monoclinic HfO2 (space group P2_1/c, No. 14), Nb_Hf-La_Hf pair, charge +1, spin 1/2, about C1 symmetry, nucleus: Hf with 7 O at 2.02 to 2.50 Å, 2.5 Å from the atom with the most spin
functional: DD-PBE0 on HSE06 geometries
Voronoi spin population of the atom: -0.013 electrons

4H-SiC, Be_Si-B_C pair, 4H polytype, charge -2, spin 1/2, on the hexagonal site of Si and the quasi-cubic site of C, about Cs symmetry, nucleus: Si with 3 C at 1.89 to 1.91 Å and 1 B at 1.91 Å, 1.91 Å from the atom with the most spin
functional: DD-PBE0 on HSE06 geometries
Voronoi spin population of the atom: 0.017 electrons

2H-AlN, Zr_Al-B_Al pair, charge -1, spin 1, about Cs symmetry, nucleus: Zr with 5 N at 2.13 to 2.60 Å, part of the defect and with the most spin
functional: DFT-HSE06
remark: sensitive to the k-mesh
Voronoi spin population of the atom: 0.973 electrons
atomic s spin population ρ_s (PAW sphere): 0.070 electrons
integrated p spin density inside the atomic PAW sphere: 0.009 electrons
d contribution to the site's PAW-sphere spin magnetisation: 0.580 electrons
f-electron spin density integrated over the atomic PAW sphere: 0.002 electrons

HfZrO4 (space group Pc), C on O's site next to Sr on Hf's site, polar orthorhombic phase, Hf and Zr in alternate (001) planes, charge +1, spin 1/2, on the O site with 2 Hf and 2 Zr at a mean 2.19 Å, about C1 symmetry, nucleus: Hf with 6 O at 2.04 to 2.18 Å and 1 C at 2.36 Å, 2.36 Å from the atom with the most spin
functional: r2SCAN on HSE06 geometries
remark: this charge is never the stable one
Voronoi spin population of the atom: 0.049 electrons

cubic Y2O3 (space group Ia-3, No. 206), V_O-Al_Y pair, charge -1, spin 1/2, on the Y site with 6 O at a mean 2.28 Å, about C1 symmetry, nucleus: Y with 5 O at 2.24 to 2.36 Å, with the most spin
functional: DFT-HSE06
Voronoi spin population of the atom: 0.223 electrons
atomic s spin population ρ_s (PAW sphere): 0.005 electrons
integrated p spin density inside the atomic PAW sphere: 0.036 electrons
d contribution to the site's PAW-sphere spin magnetisation: 0.102 electrons
f-electron spin density integrated over the atomic PAW sphere: 0.003 electrons

zinc-blende GaP (space group F-43m), Ge on P's site, charge 0, spin 1/2, about C1 symmetry, nucleus: P with 4 Ga at 2.35 to 2.37 Å, 3.83 Å from the atom with the most spin
functional: r2SCAN on HSE06 geometries
remark: sensitive to the k-mesh
Voronoi spin population of the atom: 0.029 electrons